Simulation summary

Q: What does LDA give for GeHf3O8 (space group Pmmm) (remark: doubtful: it includes the strain energy of another functional's geometry)?
A: The formation energy per atom is -3.40 eV per atom.

Q: What does HSE06 give for an atomically thin sheet of TiSeTe?
A: The theoretical band gap is 0.00 eV.

Task: estimate the PBEsol result for BaSr2Ti3O9 (space group P-3m1) (remark: doubtful).
Answer: hole effective mass (harmonic mean over directions) 1.126 m_0

Task: estimate the MACE-MPA-0 (machine-learned potential) result for KTi2CP (space group P4mm) (remark: without LO-TO splitting).
Answer: highest phonon wavenumber at q = 0 (without LO–TO splitting) 411 cm-1